First-principles data

DFT-HSE06 predicts that Ag2InBi3 (Amm2) (remark: doubtful: it includes the strain energy of another functional's geometry) has an energy of formation of 0.11 eV/atom.
DFT (LDA) predicts that Pb3YTe4 (Cmmm) (remark: doubtful: it includes the strain energy of another functional's geometry) has an energy of formation of -0.57 eV/atom.
r²SCAN+rVV10 predicts that VIrRhCo (Pmmm) (external pressure of 2 GPa) has a density of states within about 0.2 eV of the Fermi level of 0.518 states/eV per atom and a mean Fermi velocity of 4.527 10⁵ m/s.
EAM (force field) predicts that Heusler TiCu2Al (under biaxial strain of +2.4% in the (111) plane, other dimensions fixed) has an energy relative to the unstrained cell of 7.887 meV/atom and a mean in-plane stress, positive in tension of 3.543 GPa.